{"formula": "elpasolite CuNaRb2F6", "xc": "r2SCAN+U", "magnetization M [μ_B/atom]": 0.00}
{"formula": "LiSbO3", "sg": "R3c", "xc": "DFT-r2SCAN", "magnetization M [μ_B/atom]": 0.00}
{"formula": "Ga4GeAs2Se", "sg": "I-42m", "xc": "r2SCAN+rVV10", "magnetization M [μ_B/atom]": 0.00}
{"formula": "ZnLaPO", "sg": "R-3m", "xc": "DFT-HSE06", "magnetization M [μ_B/atom]": 0.00}
{"formula": "SnZr3O8", "sg": "P1", "xc": "DFT-r2SCAN", "magnetization M [μ_B/atom]": 0.00}
{"formula": "In3Ru", "sg": "P42/mnm", "xc": "r2SCAN+rVV10", "magnetization M [μ_B/atom]": 0.00}
{"formula": "Cu3Li2", "sg": "P-1", "xc": "DFT-PBEsol", "magnetization M [μ_B/atom]": 0.00}
{"formula": "Y3N2", "sg": "R-3m", "xc": "optB86b-vdW", "magnetization M [μ_B/atom]": 0.00}
{"formula": "Sr2SbH", "sg": "P4/mmm", "xc": "r2SCAN+rVV10", "magnetization M [μ_B/atom]": 0.00}
{"formula": "CdAs2", "sg": "P-3m1", "xc": "r2SCAN+D4", "magnetization M [μ_B/atom]": 0.00}
{"formula": "Hf3LaN4", "sg": "R-3m", "xc": "DFT-r2SCAN", "magnetization M [μ_B/atom]": 0.00}
{"formula": "VMg6O8", "sg": "Fm-3m", "xc": "DFT-r2SCAN", "magnetization M [μ_B/atom]": 0.00}
{"formula": "NiGeB2O6", "sg": "R-3", "xc": "r2SCAN+U", "remark": "the magnetic order is undecided", "magnetization M [μ_B/atom]": 0.20}
{"formula": "TaAl", "sg": "Cmmm", "xc": "DFT-r2SCAN", "magnetization M [μ_B/atom]": 0.00}
{"formula": "ZnTiHfN", "sg": "P63mc", "xc": "DFT-r2SCAN", "magnetization M [μ_B/atom]": 0.00}
{"formula": "Sc3Ni2Al4", "sg": "P-6", "xc": "DFT-r2SCAN", "magnetization M [μ_B/atom]": 0.00}
{"formula": "CrNa2F4", "sg": "P21/c", "xc": "r2SCAN+U", "remark": "the magnetic order is undecided", "magnetization M [μ_B/atom]": 0.57}
{"formula": "RbSeO2F", "sg": "Pnma", "xc": "PBE0", "magnetization M [μ_B/atom]": 0.00}
{"formula": "Hf3CN2", "sg": "Immm", "xc": "DFT-r2SCAN", "magnetization M [μ_B/atom]": 0.00}
{"formula": "PaSbO5", "sg": "C2/c", "xc": "DFT-HSE06", "magnetization M [μ_B/atom]": 0.00}
{"formula": "TaMnO4", "sg": "P21/c", "xc": "DFT-r2SCAN", "magnetization M [μ_B/atom]": 0.00}
{"formula": "In2Ba2O5", "sg": "Pbca", "xc": "DFT-r2SCAN", "magnetization M [μ_B/atom]": 0.00}
{"formula": "Na2Sn(BO3)2", "sg": "R-3", "xc": "DFT-r2SCAN", "magnetization M [μ_B/atom]": 0.00}
{"formula": "TaMoTe4", "sg": "Pmn21", "xc": "r2SCAN+rVV10", "magnetization M [μ_B/atom]": 0.00}